Computed values

With r2SCAN+rVV10, we obtain for a rhombohedral CuAlO2(01-12)/RbErO2(0001) stack a W_sep of 0.32 J m⁻², a minimum distance across the interface d_min of 3.07 Å and a dipole potential step across the interface of 1.39 eV.